First-principles data

Ba5GeBr5 (C2/m) was studied in r²SCAN, where its net magnetic moment μ equals 0.00 Bohr magnetons per atom.